Computed values

amorphous InGaZnO4 (cooled at 3 K/ps), Zn atom (bonded to 4 O; 2.96 Å from the defect) at an O vacancy holding one H (charge +1; as H on metal; the missing O was bonded to 3 Ga; nearest metals Ga at 1.6 Å, Ga at 2.1 Å, Ga at 2.7 Å, Ga at 2.8 Å and In at 3.3 Å)
functional: r2SCAN meta-GGA
remark: such values missed their lab check; a learned potential made the glass; includes a lasting rearrangement of the glass
⁶⁷Zn NMR quadrupolar coupling parameter C_Q: 13.7 MHz
quadrupole asymmetry parameter η: 0.40